DFT results

W<sub>2</sub>MnPtNi<sub>2</sub> [P4mm, No. 99] (+1.6% biaxial strain parallel to (100), zero out-of-plane strain) was studied in DFT (PBEsol), where its mean nearest-neighbour (NN) spacing equals 2.635 Å, its shortest Ni–neighbor distance in the first coordination shell equals 2.617 Å and its maximum first-shell bond length around nickel equals 2.700 Å. C<sub>9</sub>H<sub>4</sub>Cl<sub>3</sub>IO [P-1, No. 2] was studied in N12, where its effective mass of electrons equals 2.65 m0. Be4Mg2SeTe5 [Cm] was studied in r2SCAN meta-GGA, where its lattice parameter a equals 13.73 Å, its cell parameter along the b axis equals 4.115 Å, its cell length c equals 11.82 Å, its ρ<sub>calc</sub> equals 4.425 g/cm³, its mean nearest-neighbour (NN) spacing equals 2.437 Å and its conventional unit cell angle β equals 115.7 °. AgZnAlSe<sub>3</sub> [Cm, No. 8] (71% unlike-species pairs, Cm ordering) was studied in r2SCAN meta-GGA, where its volume equals 24 A^3/atom. VSb<sub>3</sub>Te<sub>8</sub> [R-3m, No. 166] was studied in rev-vdW-DF2, where its volume equals 31 A^3/atom. La<sub>6</sub>CuAgAl<sub>6</sub>Si<sub>4</sub> [P-62m, No. 189] was studied in DFT (PBEsol), where its calculated energy band gap equals 0.0 eV. Within PET-OMat-S (machine-learned potential), NiAl<sub>2</sub>S<sub>4</sub> [C2/m, No. 12] (remark: not the ground state) is found to have a wavenumber of the lowest-lying optical phonon at the Brillouin zone centre (negative if imaginary) of 108.9 cm-1. Ti4PtSe10 [P-3m1] was studied in HSE06+D3(BJ) (remark: doubtful), where its calculated E<sub>g</sub>^dir equals 0.730 eV. Within HSE06 hybrid DFT, B19 TiPd ([001] axis strained uniaxially by +1%) is found to have a density of states within about 0.2 eV of the Fermi energy of 0.763 states/eV per atom, an average Fermi velocity of 3.916 10⁵ m/s, an elastic strain energy of 0.843 meV atom⁻¹ and a uniaxial stress (tension positive) of 1.852 GPa. Experimentally, NaHSe (phase not stated) has a formation enthalpy of -27.8 kcal/mol (298 K). Within N12, NaHSe [P4mm, No. 99] (remark: doubtful: it includes the strain energy of another functional's geometry) is found to have an E<sub>f</sub> of -0.4 eV atom⁻¹. Within HISS, Fe<sub>2</sub>PdCo<sub>6</sub> [C2/m, No. 12] is found to have a total magnetic moment per atom of 2.0 μB/atom. Within SG4, HfWSe4 [P2/m] is found to have a density of states within about 0.2 eV of the Fermi energy of 0.522 states/eV per atom. ZrSn3Se8 [Cm] was studied in rev-vdW-DF2, where its density of states within about 0.4 eV of the Fermi energy equals 0.326 states/eV per atom. C<sub>16</sub>F<sub>8</sub>I<sub>2</sub> [P2<sub>1</sub>/c, No. 14] (under 2 GPa) was studied in PBEsol+D3 (remark: doubtful), where its effective mass of electrons equals 2.58 m0. CuAsTe<sub>3</sub> [Cmc2<sub>1</sub>, No. 36] was studied in MACE-MPA-0 (machine-learned potential), where its wavenumber of the lowest-lying optical phonon at the Brillouin zone centre (negative if imaginary) equals 12.47 cm-1. BaSrSn<sub>2</sub>Se<sub>4</sub> [P2/m, No. 10] was studied in PET-MAD-S 1.6 (machine-learned potential), where its isotropic shear modulus μ (Hill approximation) equals 26.62 GPa, its E<sub>Hill</sub> equals 66.65 GPa, its ν<sub>H</sub> equals 0.252, its polycrystalline longitudinal sound velocity equals 3.912 km s⁻¹, its transverse acoustic velocity v<sub>T</sub> in polycrystalline form equals 2.253 km s⁻¹ and its Debye characteristic temperature from elastic data equals 237.6 K. Within r2SCAN meta-GGA, Cs<sub>2</sub>MgIBr<sub>3</sub> [Immm, No. 71] (under 1.5 GPa) is found to have a strong-absorption onset (α = 10 μm⁻¹) of 5.600 eV, a reflectivity at 589 nm of 8.794 %, a 589 nm refractive index of 1.843, an extinction coefficient at 589 nm of 0.000, a 193 nm refractive index of 2.457 and an extinction coefficient at 193 nm of 0.549. MgAl<sub>2</sub>O<sub>4</sub> [R3m, No. 160] ([11-20] axis strained uniaxially by -1.2%) was studied in r2SCAN meta-GGA, where its elastic strain energy equals 1.259 meV atom⁻¹ and its uniaxial stress (tension positive) equals -3.590 GPa. Within r2SCAN meta-GGA, LaHfSbO<sub>6</sub> [P312, No. 149] is found to have a lattice parameter a of 5.383 Å, a cell length c of 5.148 Å, a ρ<sub>calc</sub> of 6.878 g/cm³ and a mean nearest-neighbour (NN) spacing of 2.055 Å. Within rMGGAC, NbMnIn [P63/mmc] is found to have a density of states within about 0.2 eV of the Fermi energy of 0.528 states/eV per atom and a largest on-site spin moment of 3.723 μ_B. CrMoP<sub>2</sub> [P-6m2, No. 187] (19% unlike-species pairs, P-6m2 ordering) was studied in HSE06 hybrid DFT (remark: doubtful: it includes the strain energy of another functional's geometry), where its total energy minus that of the P-6m2 configuration in which 12% of pairs are unlike equals -1.739 meV atom⁻¹. YPdAu<sub>4</sub> [R3m, No. 160] was studied in SevenNet-0 (machine-learned potential) (remark: without LO-TO splitting), where its maximum zone-center phonon frequency (no LO-TO splitting) equals 230 cm-1. CaAg<sub>6</sub>Sn<sub>2</sub> [P4/mmm, No. 123] was studied in HSE06 hybrid DFT, where its calculated energy band gap equals 0.0 eV. Zr<sub>3</sub>O [R-3c, No. 167] (+3% biaxial strain parallel to (11-20), zero out-of-plane strain) was studied in DFT (PBEsol), where its calculated energy band gap equals 0.0 eV.